First-principles data

Within r2SCAN+rVV10, a surface Hf atom (bonded to 6 O, and to Cl of the adsorbate; 1.1 Å below the adsorbate-free surface's top heavy atom) beside intact adsorbed ZrCl4 on pristine (001) facet of m-HfO2 (at a coverage of 0.95/nm²) (remark: the surface is metastable, as it has a lower form; partly dissociated, with a bond stretched by over 18%; a bond of the surface opens) is found to have a distance from Hf to its nearest bonded O neighbour of 1.99 Å, a Hf-O bond length (max) of 2.22 Å and a bond length between surface Hf and adsorbate Cl of 2.94 Å.